[hybrid DFT (HSE06)] Pb8S3Se5 in Pm, -1.6% biaxial strain in the (001) plane: computed band gap = 0.70 eV
[DFT (PBEsol)] ScAl2N3 in Cm: mean distance from the Sc site to its 4 nearest neighbours = 2.080 Å
[GFN1-xTB (tight binding)] Ga3P2As in P3m1: elastic constant C44 = 31.86 GPa, Poisson's ratio (Hill average) = 0.270, Vickers hardness (empirical estimate) = 5.338 GPa, longitudinal speed of sound in a polycrystal = 5.185 km/s, transverse speed of sound in a polycrystal = 2.911 km/s, elastic Debye temperature = 339.3 K
[DFT (PBE)] cubic Tl₃BiF₆ in Fm-3m, under 2 GPa: volume = 22.3 Å³/atom
[PBE+U] orthorhombic EuRu₂CP in Cmcm: formation energy = -0.45 eV/atom
[DFT (PBEsol)] tetragonal Cu₂CN₂ in I4/mmm, (100) biaxial strain, ε = -1.5%: volume = 11.8 Å³/atom
[DFT (r2SCAN)] WMoSi4 in P2, -1.5% biaxial strain in the (001) plane (remark: doubtful: it includes the strain energy of another functional's geometry): energy relative to the unstrained cell = 13.16 meV/atom
[DFT (r2SCAN)] half-Heusler TaFeSb in F-43m: hole mass (harmonic mean over directions) = 0.922 m_e, shear modulus (Hill average) = 98.11 GPa, Young's modulus (Hill average) = 251.0 GPa, elastic constant C11 = 358.1 GPa, elastic constant C12 = 104.9 GPa